BaSrIn (F-43m, cubic) | HSE06 | electronic DOS in a window of about ±0.2 eV centered on the Fermi energy 1.312 states/eV per atom | mean carrier speed at the Fermi energy 2.122 10⁵ m/s
PtPdNi2 (P4/mmm, tetragonal), neutral vacancy on the nickel sublattice, 32-atom supercell, referenced to the pure elements | MACE-MPA-0 (machine-learned potential) | defect formation energy 1.1 eV
Y4FeZn3 (P4/mmm, tetragonal), neutral zinc on the yttrium site (8-fold site), periodic cell with 32 atoms | PBEsol | electronic DOS in a window of about ±0.4 eV centered on the Fermi energy 0.974 states/eV per atom | spin polarization around the Fermi energy -29.81 % | max. atomic spin moment m_s 1.723 μ_B
Zr3TaPt2Ge4 (Cm, monoclinic) | r²SCAN (remark: doubtful: the cell and its end members may not have kept one structure) | mixing enthalpy with respect to C2/m Zr2PtGe2 and C2/m Ta2PtGe2 21.02 meV/atom
M'-type YTaO4, substitutional bismuth impurity at the tantalum site, 1 out of 4 | MACE-MPA-0+D3(BJ) (machine-learned potential) | substitution energy E_sub 7.6 eV
Hf2TiPd2Ni2As4 (Pm) | PET-OMat-S (machine-learned potential) | formation energy from the elements -0.7 eV/atom
La2CrIr3P4 (P-4m2, tetragonal), neutral chromium on the phosphorus site (site 1 of 3), 30-atom supercell, referenced to the pure elements | PBEsol (remark: not the ground state) | defect formation energy 2.4 eV
ordered Si0.5Ge0.5 (Imm2, orthorhombic), neutral vacancy on the germanium sublattice (next to 2 Ge and 2 Si), periodic cell with 32 atoms | r²SCAN | mean radial shift ⟨Δr⟩ of the defect's first neighbours (negative if inward) -0.195 Å | max. displacement of host atoms 0.269 Å
NbSe2 (P-6m2, hexagonal), substitutional titanium impurity at the niobium site (site 3 of 3), 1 out of 12 | SOGGA (remark: doubtful: it includes the strain energy of another functional's geometry) | substitution energy E_sub -0.1 eV
Ba2NiCu (R3m), (11-20) surface, 4.3 Å film | HISS | electron work function 2.5 eV
Ta4Co5 (I4/mmm), (100) surface, 16.0 Å film | PBEsol | average nearest-neighbor distance 2.477 Å | film thickness (nucleus to nucleus) 15.04 Å | shortest interatomic distance 2.436 Å
FeCo2Pt (I-4m2), (100) surface, 7.2 Å film | HISS | electronic DOS in a window of about ±0.2 eV centered on the Fermi energy 0.209 states/eV per atom | spin polarization around the Fermi energy -9.90 % | max. atomic spin moment m_s 3.499 μ_B